Calculated properties

Q: What does r²SCAN+U+rVV10 give for Cl2Fe in P-3m1, No. 164?
A: The site magnetic moment (max.) is 3.61 μ_B, the μ0M is 0.00 T and the magnetic energy difference ΔE = E_other − EFM (lowest-energy other order) is -0.7 meV per magnetic atom.
In experiments on Cl2Fe (hexagonal, R-3m), the ordered moment is 4.4 μB (for Fe, neutron diffraction). In experiments on Cl2Fe (phase not stated), the saturation magnetisation is 0.758 T (single crystal, along c, 1.3 K, field-induced saturation of a metamagnet).

Task: estimate the r²SCAN+U+rVV10 result for BiCuNi2O6 in Pnma, No. 62.
Answer: volumetric mass density 7.21 g/cm^3

Task: estimate the r²SCAN result for CuNSZr in Pmn21, No. 31.
Answer: volumetric mass density 5.23 g/cm^3 and crystal binding energy relative to isolated atoms 5.60 eV/atom

Q: What does r²SCAN give for BCu2Nb2 in P21/m, No. 11?
A: The total magnetic moment per atom is 0.00 μ_B/atom.

Q: What does r²SCAN+rVV10 give for Sc2Ge2N4Se in Amm2?
A: The volumetric mass density is 4.61 g/cm^3 and the crystal binding energy relative to isolated atoms is 5.30 eV/atom.

Task: estimate the r²SCAN+U result for HfLaMnO5 in Pbam, No. 55.
Answer: volumetric mass density 7.01 g/cm^3 and energy relative to competing phases 71 meV/atom

Q: What does r²SCAN+rVV10 give for AgInMn2Te4 in I-42m, No. 121?
A: The incompressibility is 43 GPa.

Q: What does r²SCAN+U give for FeMgO12Sb4 in Cmmm, No. 65?
A: The volume per atom is 11.3 A^3/atom.

Q: What does r²SCAN give for the (01-11) surface of CdGe3Li2 in P3m1, No. 156?
A: The surface energy per unit area is 0.47 J/m^2.

Q: What does r²SCAN give for C4Re2ScW2 in P3m1, No. 156?
A: The volumetric mass density is 13.95 g/cm^3, the energy relative to competing phases is 38 meV/atom, the crystal binding energy relative to isolated atoms is 7.49 eV/atom and the DOS(EF) is 0.26 per eV per atom.

Q: What does r²SCAN+rVV10 give for MgS53Sn24 in Cm, No. 8?
A: The monolayer ionization potential is 6.74 eV, the vacuum level difference across the freestanding monolayer is 0.23 eV, the calculated bandgap difference ΔEg (isolated layer minus bulk crystal) is 0.40 eV, the net sheet magnetisation of a free-standing layer is 0 μB per nm² and the exfoliation energy per unit area is 10.5 meV/Å².

Q: What does r²SCAN give for NiCu3Au4 in P4/mmm?
A: The incompressibility is 164 GPa.

Q: What does r²SCAN give for IrLaO5Y in C2/m, No. 12?
A: The calculated Eg is 0.11 eV.

Task: estimate the HSE06 result for CoLi2O12P4 in Pnma, No. 62.
Answer: calculated minimum direct band gap 5.02 eV, volumetric mass density 2.90 g/cm^3 and energy relative to competing phases 12 meV/atom

Q: What does r²SCAN give for LaTh3Fe8Ge8 in P4/mmm?
A: The calculated Eg is 0.00 eV.

Q: What does r²SCAN give for AsCdGaS in R3m, No. 160?
A: The volume per atom is 23.9 A^3/atom.

Task: estimate the r²SCAN+rVV10 result for the (102) surface of Co4Ge4MgMo3 in I-42m, No. 121 (no spin).
Answer: surface energy per unit area 2.65 J/m^2

Q: What does r²SCAN give for the (110) surface of CoIr7 in Fm-3m, No. 225?
A: The surface energy per unit area is 2.92 J/m^2.

Q: What does r²SCAN give for NiS4Sc2 in Imma, No. 74?
A: The total magnetic moment per atom is 0.00 μ_B/atom.

Q: What does r²SCAN give for the (100) surface of Ti2B2O7 in C2/m?
A: The surface energy per unit area is 0.60 J/m^2.

Q: What does r²SCAN+rVV10 give for GeSc2Se5 in C2/m, No. 12?
A: The total magnetic moment per atom is 0.00 μ_B/atom.

Q: What does r²SCAN+D4 give for Bi2ZnTiO6 in Cm?
A: The E_form is -2.01 eV/atom.

Q: What does r²SCAN give for Ir2O6Ti in P21/c, No. 14?
A: The E_form is -1.70 eV/atom.

Task: estimate the r²SCAN+U result for Cu3Ir4O12 in Im-3, No. 204.
Answer: E_form -0.87 eV/atom

Q: What does r²SCAN+rVV10 give for Zr2WSe7 in Pm?
A: The total magnetic moment per atom is 0.00 μ_B/atom.

Q: What does PBEsol give for Ir3O8Ti in P2, No. 3?
A: The volume per atom is 10.4 A^3/atom.

Task: estimate the the RPA on formation and cohesion (on r²SCAN's orbitals) result for As2Ru2Sr in I4/mmm, No. 139.
Answer: E_coh (RPA) 4.74 eV/atom

Task: estimate the r²SCAN+rVV10 result for Lu2SnO4 in P21/c.
Answer: E_form -3.14 eV/atom

Q: What does r²SCAN+rVV10 give for In2NiSb3 in Amm2, No. 38?
A: The volumetric mass density is 6.33 g/cm^3, the energy relative to competing phases is 67 meV/atom, the crystal binding energy relative to isolated atoms is 3.26 eV/atom and the DOS(EF) is 0.22 per eV per atom.

Task: estimate the r²SCAN result for Cu4MgO3 in P2/c, No. 13.
Answer: volumetric mass density 5.66 g/cm^3, energy relative to competing phases 62 meV/atom and crystal binding energy relative to isolated atoms 4.29 eV/atom

Q: What does r²SCAN give for CMo2 in P-31m, No. 162?
A: The E_form is -0.11 eV/atom.
In experiments on CMo2 (hexagonal, P63/mmc), the formation enthalpy is -11 kcal/mol.

Task: estimate the r²SCAN+rVV10 result for the (30-2) surface of BrI2OTa in Cm, No. 8.
Answer: surface energy per unit area 0.13 J/m^2